CdZnO2 in P3m1, +2.25% biaxial strain in the (0001) plane, other dimensions held by PBE (remark: without LO-TO splitting) → top optical phonon 477 cm-1
tetragonal V₂CN in No. 123, (110) plane strained biaxially by -2.4% by GFN1-xTB (tight binding) (remark: without LO-TO splitting) → top optical phonon 570 cm-1